Computed values

[PET-OMat-S (machine-learned potential)] cubic LiSrTiH6 (space group No. 216): speed of sound (longitudinal, polycrystalline) = 5.452 km/s, polycrystalline shear wave velocity = 3.127 km/s, Debye temperature derived from elastic moduli = 443.9 K
[PET-OMAD-S (machine-learned potential)] rock-salt SnTe (space group No. 225): speed of sound (longitudinal, polycrystalline) = 3.315 km/s, polycrystalline shear wave velocity = 1.815 km/s, Debye temperature derived from elastic moduli = 191.9 K [measured: longitudinal speed of sound 3250 m/s, or 3.25 km/s (ultrasonic pulse echo), transverse speed of sound 1750 m/s (ultrasonic pulse echo), Debye temperature 175 K (cubic NaCl, calorimetric, three-dimensional Debye fit, 50 K to room temperature)]
[SevenNet-0 (machine-learned potential)] rock-salt TiC (space group Fm-3m): speed of sound (longitudinal, polycrystalline) = 9.969 km/s, polycrystalline shear wave velocity = 5.729 km/s, Debye temperature derived from elastic moduli = 873.9 K [measured: longitudinal speed of sound 10.12 km/s (ceramic, ultrasonic pulse-echo), transverse speed of sound 6.1 km/s (ceramic, 96% dense, pulse-echo ultrasonic), Debye temperature 935 K (300 K)]
[PBEsol] CsCl-type SiRu (space group Pm-3m): speed of sound (longitudinal, polycrystalline) = 7.114 km/s, polycrystalline shear wave velocity = 3.737 km/s, Debye temperature derived from elastic moduli = 537.9 K